Computed values

gaseous HfH, name: hafnium monohydride
functional: PBE0-D3(BJ)//ωB97X-D3(BJ)
EA_adiab: 0.45 eV

α-quartz SiO2 (P3221), S on O's site next to Sn on Si's site, charge -1, spin 1/2, about C1 symmetry, nucleus: O with 2 Si at 1.61 Å, 3.33 Å from the atom with the most spin
functional: DD-PBE0 on HSE06 geometries
isotropic hyperfine interaction with the oxygen-17 nucleus: -18.9 MHz
axial component of the ¹⁷O hyperfine tensor, (A∥ − A_iso)/2: -1.80 MHz
nuclear quadrupole coupling constant of ¹⁷O: -5.54 MHz
Voronoi spin population of the atom: 0.036 electrons

cubic indium sesquioxide, (Si_In–O_i) defect complex, charge -1, C1 symmetry, local vibrational mode: the highest of 6 found about its light atoms, mainly a stretch of Si-O
functional: r2SCAN meta-GGA
remark: its lab check passed, but had no case like this; further local modes may be missing
harmonic frequency ω: 965 cm^-1
harmonic wavenumber for ²⁸Si → ³⁰Si isotopic substitution at the Si atom of the defect: 958 cm^-1
harmonic vibrational frequency with ¹⁸O substituted for ¹⁶O at the defect O atom: 929 cm^-1
harmonic frequency ω with an O atom 1.66 Å away from the defect's Si labeled as ¹⁸O instead of ¹⁶O: 963 cm^-1

hexagonal lanthanum(III) oxide (No. 164), (N_O–Si_La) defect complex, charge +3, spin 1/2, on the O site with 4 La at a mean 2.39 Å, about C1 symmetry, nucleus: La with 7 O at 2.30 to 2.86 Å, 3.63 Å from the atom with the most spin
functional: DD-PBE0 on HSE06 geometries
Voronoi spin population of the atom: 0.003 electrons

Be-doped rocksalt AlN with 18.8% cation substitution and charge-compensating vacancies on 6.25% of the nitrogen sites, fully relaxed Al39Be9N45 supercell, one special quasi-random structure
functional: DFT-LDA
remark: not checked against measurements
unit-cell parameter a: 3.994 Å

TaN (tantalum mononitride) (No. 189), Zn impurity, Δμi ≤ 0 and vacancy E_f ≥ 0 as the only bounds on the rich limits, no limits from other compounds
functional: PBEsol on r2SCAN geometries
remark: the same calculation in r2SCAN missed its lab check; may not be converged with the cell's size; this route is in doubt
Q (V_Ta mechanism, equilibrium, Ta-rich, from the most stable site): 7.28 eV
activation energy for Ta-vacancy-mediated diffusion at equilibrium under N-rich conditions, referenced to the most stable site: 4.59 eV

C (Fd-3m), In on C's site, charge +1, spin 1, about C3v symmetry, nucleus: C with 3 C at 1.50 Å and 1 In at 1.88 Å, 3.14 Å from the atom with the most spin
functional: r2SCAN on HSE06 geometries
Voronoi spin population of the atom: 0.001 electrons

a-In–Ga–Zn–O with cation ratio In:Ga:Zn = 1:1:2, Ga atom (bonded to 4 O; 3.65 Å from the defect) at an O vacancy with one H 3.1 Å away (charge -1; as H on metal; the missing O was bonded to 2 Ga and 1 Zn; the metals nearest to the vacant site are In at 1.8 Å, Zn at 2.1 Å, Ga at 2.7 Å, In at 3.0 Å and Ga at 3.1 Å)
functional: r2SCAN meta-GGA
remark: such values missed their lab check; a learned potential made the glass; it may ionize in a larger cell; metals trap two of the electrons, and in HSE06 such forms are almost never as stable as charge +1
⁷¹Ga quadrupole coupling constant (C_Q): -32.3 MHz
quadrupolar asymmetry: 0.63

freestanding Hf0.5Zr0.5O2 membrane with (101) faces and 6 cation layers, derived from the tetragonal P42/nmc polymorph, indexed on a 3.6 × 3.6 × 5.2 Å cell, Hf and Zr in alternate planes, with 2 H2O taken up on each face, doped with 2 Gd for Hf and 1 O vacancy per 45 Å² cell, dopants in the outermost cation layer at the face with the higher vacuum level before doping
functional: r2SCAN+rVV10
remark: not checked against measurements; sensitive to the arrangement of H
mean bond-vector displacement upon doping in cation plane 1, counted from the undoped film's higher-vacuum-level face: 0.45 Å
mean bond-vector displacement upon doping in cation plane 2, counted from the undoped film's higher-vacuum-level face: 0.19 Å
mean bond-vector displacement upon doping in cation plane 3, counted from the undoped film's higher-vacuum-level face: 0.07 Å
mean bond-vector displacement upon doping in cation plane 4, counted from the undoped film's higher-vacuum-level face: 0.02 Å
mean bond-vector displacement upon doping in cation plane 5, counted from the undoped film's higher-vacuum-level face: 0.00 Å
mean bond-vector displacement upon doping in cation plane 6, counted from the undoped film's higher-vacuum-level face: 0.00 Å

oxygen vacancy near the interface of (0001)-oriented GaN with Al2SiO5, 1.1 Å into a-Al2SiO5 from interface 2, N-face GaN(000-1)/a-Al2SiO5, site bonded to 2 Al and 1 Si
functional: r2SCAN meta-GGA
remark: one site in one model; shallow levels aren't counted; a lower structure may be missing
energetically favoured charge state with EF at the top of the GaN valence band: 2 e
lowest-energy charge state with the Fermi level at the GaN CBM: 0.00 e

non-crystalline InGaZnO4 formed by cooling at 3 kelvin per picosecond, O atom (bonded to 1 In, 1 Ga and 1 Zn; 2.60 Å from the defect) at an O vacancy holding one H (charge +1; as H on metal; the missing O was bonded to 1 In, 1 Ga and 1 Zn; nearest metals Zn at 1.8 Å, In at 2.0 Å, Ga at 2.5 Å, Ga at 3.3 Å and In at 3.7 Å)
functional: HSE06 on r2SCAN geometries
remark: such values missed their lab check; a learned potential made the glass
¹⁷O quadrupolar coupling constant C_Q: 3.77 MHz

intermetallic Ru2Al3 (No. 139), vacancy-mediated Mo diffusion, substitutional on the Al site, paired with V_Al
functional: r2SCAN meta-GGA
net Bader charge of the Mo atom in the transition state: -0.07 e
local magnetic moment on Mo in the transition state: 0.25 μ_B
defect relaxation volume in the saddle-point configuration: -5.5 Å3
shortest Mo-Ru interatomic distance at the saddle point: 2.42 Å
shortest Mo-Al interatomic distance at the saddle point: 2.63 Å

wurtzite aluminium nitride (No. 186), (Mg_Al–Zr_Al) defect complex, charge +1, spin 1/2, about Cs symmetry, nucleus: N with 4 Al at 1.89 Å, 2.9 Å from the atom with the most spin
functional: r2SCAN on HSE06 geometries
e²Qq/h (¹⁴N): 0.40 MHz
Voronoi spin population of the atom: 0.063 electrons

unmodified aluminum (111), ordered monolayer of the carboxylic acid C7H5F9O2 (R-COOH → RCOO* + ½ H2, R = 1H,1H,2H,2H-perfluorohexyl), coverage 3.63 molecules nm⁻², 1 per surface cell
functional: r2SCAN+rVV10 on rev-vdW-DF2 geometries
remark: this kind of calculation missed its lab check; such changes were mostly too negative; a thicker slab binds a little more weakly
work function change upon coating: 0.18 eV

O vacancy holding one H in amorphous In-Ti oxide (In:Ti = 5:1), charge state -1, H–In bond lengths 1.93, 2.01 and 2.37 Å, nearest H–O distance 2.51 Å
functional: r2SCAN meta-GGA
remark: a learned potential made the glass; this method's wavenumbers just missed their lab check
highest harmonic vibrational frequency of H: 1163 cm^-1
Bader net charge on hydrogen: -0.48 e

O-site N with added H close to the a-SiO2/a-InGaZnO4 interface, 3.0 Å from interface 1 on the amorphous InGaZnO4 side
functional: r2SCAN meta-GGA
remark: one site in one model; includes a wider rearrangement of the stack; an unsure charge correction; the passivant doesn't stay bonded at the defect; not checked against measurements
ΔE_pass relative to H2 molecules, EF at mid-gap of a-InGaZnO4 (negative = exothermic): -1.69 eV

a-In–Ga–Zn–O with cation ratio In:Ga:Zn = 4:1:1, In atom (bonded to 6 O; 3.21 Å from the defect) at interstitial H (charge -1; as a hydroxyl; nearest metals In at 2.6 Å, In at 2.7 Å, In at 2.8 Å, Zn at 3.2 Å and In at 3.2 Å)
functional: r2SCAN meta-GGA
remark: not checked against measurements; a learned potential made the glass; it may ionize in a larger cell; metals trap two of the electrons, and in HSE06 such forms are almost never as stable as charge +1; without the cell's charged background, about 0.2 eV higher per unit of positive charge; with the core hole its sign may differ
In 1s XPS binding energy shift (initial-state approximation) referenced to the mean of all In sites in the defect-free film: -0.56 eV
ΔEB(In 1s, initial state) with respect to the same site in the defect-free cell: -0.13 eV

Ag(111) (clean surface), Mo atom (in Cl4Mo; bonded to 4 Cl, and to 2 Ag of the surface) of the adsorbed product of the step MoCl5 → MoCl4* + Cl*, surface coverage 0.87 nm⁻²
functional: r2SCAN on r2SCAN+rVV10 geometries
remark: may be in another magnetic state; the product may have lower forms
Mo Bader charge (ground state): 1.33 e
final-state partial charge on Mo from Bader analysis, including the charge of the core hole: 1.15 e
on-site spin magnetic moment μs of Mo (ground state, no core hole): -0.04 μ_B
local spin moment ms(Mo) with the core hole present: 2.65 μ_B
gain in QTAIM electron population of the adsorbate due to the core hole (exaggerates the charge transfer): 1.05

Si2CN4 (silicon carbodiimide nitride) (No. 41), Pt_i defect
functional: G₀W₀@r2SCAN + r2SCAN relaxation energies
remark: a lower state may be missing; spin-orbit coupling matters here, and is left out; less sure for a partly filled d or f shell; an unsure finite-size correction; the host's gap may be too narrow; not converged with the cell's size; not checked against measurements
transition level (2+/0) above Ev: 2.21 eV

on Ir(100), the step Ir(cyclo-CCHCHCHCH)(C2H4)2(a) → Ir(C2H4)2(a) + cyclo-CCHCHCHCH(a)
functional: r2SCAN+rVV10//rev-vdW-DF2
remark: this method puts whole depositions too far uphill; an adsorbate's ring lies on the surface, and has nearly left its metal; a bond is so stretched that an adsorbate may be little more than its pieces
energy of reaction with all species adsorbed separately: -0.13 eV

the aqueous cleavage of the Ti-O bond of Ti(OH)3-OTi(OH)3 (a cluster model of TiO2) by acid hydrolysis with H3O⁺, 1 further explicit water, etchant at 1 mol/L, hydrolysis
functional: PBE0-D3(BJ)/SMD//B3LYP-D4
remark: this method missed its lab check; includes the metal's uptake of water; the metal may hold too few waters; with so few waters the separated reactants lie too high, so the etchant seems too reactive; forms with a further bridge, which can be much lower, were left out
ΔG of the reactant complex vs. separated reactants (25 °C): -16.5 kJ mol⁻¹
free energy change from the separate reactants to the Ti-O bond-breaking transition state at 25 °C: 34.5 kJ mol⁻¹
relative Gibbs energy of the post-reaction complex (25 °C, separated reactants as zero): 20.6 kJ mol⁻¹

a-SiO2 between two Ru(0001) contacts (1.1 extra O/nm²), O atom (bonded to 1 Nb at 1.98 Å and 3 Ru at 2.14 to 2.20 Å; bonded to the added Nb; 1.5 Å outside the electrode's outer plane) at Nb on Si's site (2.5 Å into the amorphous SiO2 from the electrode's outer plane) in a stack
functional: r2SCAN ΔSCF
remark: atoms' shifts narrowly missed their lab check; one small model of the interface
change in the same atom's O 1s binding energy on introducing the defect: 0.00 eV

hydroxylated monoclinic HfO2(001), with 7.6 bridging OH per nm², band of the antisymmetric Hf-O stretch of O bonded to three Hf (the 3rd highest in wavenumber of 3 such; one mode per cell) at the reacting site before the step O-H* + (O)2HfCl2* → (O)3HfCl* + HCl (earlier: HfCl4 binds at O-H and loses Cl as HCl, then the grafted group loses Cl as HCl to another O-H; one surface proton had also moved), 1.1 nm² cell
functional: rev-vdW-DF2
remark: not checked against measurements; less sure, as it couples to atoms that were held
infrared intensity per cell for polarization perpendicular to the surface: 0.3 km/mol

H-terminated 4H-SiC(000-1) (one H per top C) with 12.2 H per nm² replaced by F, removal of one surface atom as SiF4(g), lateral cell area of 0.98 nm²
functional: rev-vdW-DF2//r2SCAN+rVV10
remark: not checked against measurements; a rebuilt layer, which a real surface needn't reach; an upper bound; its electronic state is in doubt; on the hexagonally stacked one of this polytype's two terraces
minimum removal energy over the sites sampled, any ligands coming from the surface: 8.32 eV

single W adatom at an A step (with a square microfacet) of Mg(0001)
functional: r2SCAN+rVV10
remark: the adatom is metastable, as it's lower once it enters or rearranges the surface
shortest distance to an Mg atom at the bottom of the step: 2.80 Å
magnitude of the Hirshfeld spin moment at the step's foot: 3.80 μ_B

gaseous Ir(EtCp)(C2H4)2, name: (ethylcyclopentadienyl)bis(ethylene)iridium
functional: binary-encounter-Bethe (BEB) theory on G0W0 levels//ωB97X-D3(BJ)
remark: not checked against measurements
peak electron-impact TICS: 38.4 Å²
electron ionization (EI) cross-section peak energy: 70 eV

As_Ga defect near the Al2O3-on-In0.5Ga0.5As(110) interface, 9.1 Å into In0.5Ga0.5As from interface 2, lower (110) face of In0.5Ga0.5As against Al2O3, site bonded to 4 As
functional: TASK
remark: one site in one model; the same calculation in HSE06 missed its lab check
effective U for charge state +1: 0.42 eV

ceria (cerium(IV) oxide) (No. 225), K_i defect, chemical potentials referenced to the elemental phases
functional: r2SCAN with HSE06 band edges
remark: a lower state may be missing; not checked against measurements
formation energy with the Fermi level at midgap: 1.90 eV
ground-state defect charge for EF − EV = Eg/2: 1 e

homogeneous gas reaction in which InF3 and In(CH3)3 swap ligands to yield In(CH3)F2 and In(CH3)2F
functional: ωB97M-V//ωB97X-D3(BJ)
remark: not checked against measurements
enthalpy of reaction at 298 K: -86.1 kJ mol⁻¹
reaction Gibbs energy ΔrG at 100 °C and 1 bar: -88.4 kJ mol⁻¹
reaction Gibbs energy ΔrG at 200 °C and 1 bar: -88.9 kJ mol⁻¹
reaction Gibbs energy ΔrG at 300 °C and 1 bar: -89.4 kJ mol⁻¹
reaction Gibbs energy ΔrG at 400 °C and 1 bar: -89.9 kJ mol⁻¹

the gas-phase ligand exchange BBr3 + SiH(CH3)3 → BHBr2 + SiBr(CH3)3
functional: transition-state theory with Eckart tunneling on PW6B95-D3(BJ)//ωB97X-D3(BJ)
remark: not checked against measurements
log10 of the bimolecular rate constant in cm³/(molecule·s) at 100 °C (high-pressure limit): -20.4
log10 of the bimolecular rate constant in cm³/(molecule·s) at 200 °C (high-pressure limit): -19.2
log10 of the bimolecular rate constant in cm³/(molecule·s) at 300 °C (high-pressure limit): -18.4
log10 of the bimolecular rate constant in cm³/(molecule·s) at 400 °C (high-pressure limit): -17.8

cubic boron nitride, (C_B–V_B) defect complex, charge +1, spin 3/2, about Cs symmetry, nucleus: B with 4 N at 1.53 to 1.58 Å, 1.53 Å from the atom with the most spin
functional: PBEsol on HSE06 geometries
isotropic hyperfine parameter a for ¹¹B: -4.79 MHz
dipolar hyperfine coupling T of ¹¹B (A∥ = a_iso + 2T): 0.95 MHz
¹¹B quadrupolar coupling constant CQ: 0.33 MHz
Voronoi spin population of the atom: 0.002 electrons

bare GaN (10-10) substrate, surface Ga atom (bonded to 3 N, and to I of the adsorbate; level with the adsorbate-free surface's top heavy atom) beside reacted SiH2I2 (split into H2ISi (on Ga and N) and I (on Ga)), surface coverage 1.01 nm⁻²
functional: r2SCAN ΔSCF on r2SCAN+rVV10 geometries
remark: its lab check passed, but had no case like this; other products may be lower
Ga 2p3/2 BE shift from the substrate signal: 0.89 eV
initial-state contribution to the Ga 2p3/2 core-level shift relative to the substrate peak: 0.89 eV
Ga 2p3/2 core-level shift from the substrate line (final-state part only): 0.00 eV